Task: estimate the DFT (r2SCAN) result for calcium platinum arsenide (CaPt$_5$As) (#123).
Answer: net moment 0.00 μB/atom

Q: What does DFT (r2SCAN) give for ScFeGa$_5$ intermetallic (#123)?
A: The density is 6.58 g/cm³, the energy above competing phases is -12 meV/atom, the cohesive energy is 3.63 eV/atom and the states at Fermi level is 0.26 per eV per atom.

Q: What does hybrid DFT (HSE06) give for NaSrBr3 (R-3)?
A: The calculated least direct gap is 5.63 eV and the calculated band gap with spin-orbit coupling is 5.48 eV.

Q: What does DFT (r2SCAN) give for Fe$_3$Ni intermetallic (#65)?
A: The density is 8.18 g/cm³, the energy above competing phases is 38 meV/atom, the cohesive energy is 4.69 eV/atom and the states at Fermi level is 0.71 per eV per atom.

Q: What does DFT (r2SCAN) give for the (01-18) surface of Y4N3S (R-3m)?
A: The work function is 1.81 eV.

Task: estimate the hybrid DFT (HSE06) result for Ga$_7$BN$_8$ (#8).
Answer: calculated band gap 3.41 eV

Task: estimate the DFT (r2SCAN) result for the (011) surface of Ga2GeO5 (P-1).
Answer: surface energy 1.11 J/m2

Q: What does DFT-PBEsol give for anti-rutile dititanium nitride(101) surface?
A: The surface energy is 2.83 J/m2.